compound & system & functional & remark & result \\
\hline
β-Si3N4(0001) with 6.0 OH and 6.0 NH per nm² & N atom (in C11H24HfN3; bonded to 2 C and Hf; N-C 1.45 Å, N-Hf 2.12 Å) of reacted HfCp(NMe2)3 (turned into C11H24HfN3 (with H from the slab, on O)), coverage 0.67 per nm² & r²SCAN ΔSCF on r²SCAN+rVV10 geometries & its lab check passed, but had no case like this; the surface is metastable, as it has a lower form; other products may be lower & BE(N 1s) relative to E_vac of the surface prior to adsorption (single-line experimental calibration) 402.50 eV; ΔEB(N 1s) relative to the substrate line -0.33 eV; N 1s CLS in the initial-state approximation, relative to the substrate peak -0.70 eV; final-state contribution to the N 1s core-level shift relative to the substrate peak 0.37 eV \\
transition state of the gas-phase abstraction Al(CH3CH(CH3)O)(CH3)2 + CF3 → Al(CH3CH(CH2)O)(CH3)2 + CHF3 & doublet path & ωB97X-D3(BJ) & - & C···H separation in the bond undergoing cleavage 1.30 Å; MBO of the breaking C–H bond 0.60; forming C–H bond length 1.41 Å; Mayer bond order between the bond-forming C and H atoms 0.45 \\